crystal	symmetry	theory	result
Tl2Sr2O3	No. 199	r2SCAN meta-GGA	heat of formation -1.88 eV per atom
CsPH2	No. 38	r2SCAN+rVV10	pressure coefficient of the mean refractive index 54.23 10⁻³ per GPa; maximum stress-optic constant C 19.7 per TPa; max. AOFM for longitudinal acoustic waves 89.57 10⁻¹⁵ s³/kg; maximum n⁷p²/(ρv) for Brillouin scattering 914.4 10⁻⁹ m² s/kg
BaPtTe2	No. 63	optB86b-vdW	total magnetic moment per atom 0.00 μB/atom
MgAl4B	No. 191	r2SCAN meta-GGA	solar-weighted absorptance of a planar surface 23 %; −ε1/ε2 at 250 nm 1.79; reflectivity at 250 nm 74 %; T_vis (daylight, 10 nm thick film) 16 %
TeSe2	No. 164	r2SCAN with spin-orbit coupling	signed inversion gap at the r2SCAN level (positive if normal, negative if inverted) -0.26 eV
zircon-type ScAsO4	-	r2SCAN+D4	total magnetic moment per atom 0.00 μB/atom
Na2SrHgSb2	No. 26	r2SCAN+rVV10	energy above the convex hull of competing phases -23 meV atom⁻¹
CaBeC	No. 194	a learned potential, on a structure that the potential relaxed and DFT didn't	volume after relaxation with a machine-learning interatomic potential instead of DFT 12.30 Å³ per atom; formation energy from a machine-learning potential on its own relaxed structure without DFT relaxation -0.018 eV per atom; machine-learned force field energy above the hull of competing phases (MLFF-optimised geometry, not optimised by DFT) 223 meV atom⁻¹